DFT results

Q: What does r2SCAN+D3(BJ) give for the neutral v_Ag defect (site 4 of 4) in In3Ag7 (P-1) (supercell of 30 atoms)?
A: The DOS near EF (about ±0.4 eV) is 0.279 states/eV per atom.

Task: estimate the r2SCAN-L result for Zr3Mg (Pmmn).
Answer: DOS near EF (about ±0.4 eV) 1.102 states/eV per atom